DFT results

According to r²SCAN, a Zn atom (bonded to 4 O; 3.84 Å from the defect) at an O vacancy (charge 0; the missing O was bonded to 3 In and 1 Zn; nearest metals In at 1.7 Å, Zn at 1.8 Å, In at 2.1 Å, In at 2.6 Å and Zn at 3.5 Å) in a-InGaZnO (In:Ga:Zn = 2:1:2) (remark: not checked against measurements; a learned potential made the glass; with the core hole its sign may differ) has a Zn 1s binding energy shift in the initial-state approximation, relative to the Zn mean in the pristine film of 0.10 eV and a Zn 1s binding energy shift without final-state effects, relative to the same atom in the absence of the defect of 0.05 eV.
At the HSE level, the Sr-F pair (Sr_Hf–F_O) in m-HfO2 (charge 0, spin 1/2, on the O site with 3 Hf at a mean 2.08 Å, about C1 symmetry, nucleus: F with 2 Hf at 2.07 to 2.20 Å and 1 Sr at 2.30 Å, part of the defect, 3.09 Å from the atom with the most spin) (remark: this charge is never the stable one) shows a spin density integrated over the atom's Voronoi cell of 0.000 electrons.
At the HSE level, an O vacancy near the interface of HfO2/SiO2 on Si(001) (model 2) (4.6 Å into the amorphous HfO2 from interface 3, the second interface of SiO2 with HfO2, at a site bonded to 3 Hf, Fermi level at the VBM of Si, against O2 molecules) (remark: one site in one model; not converged with the cell's size; not checked against measurements) shows a defect formation energy in charge state +1 of 5.43 eV.
According to HSE, the Si-Mg pair (Si_Zr–Mg_Zr) in monoclinic ZrO2 (charge -1, spin 1/2, about C1 symmetry, nucleus: Mg with 7 O at 2.04 to 2.42 Å, part of the defect, 4.79 Å from the atom with the most spin) (remark: this charge is never the stable one) has a magnesium-25 quadrupole coupling constant eQV_zz/h of 4.75 MHz, a quadrupole asymmetry parameter of 0.27 and a spin density integrated over the atom's Voronoi cell of 0.001 electrons.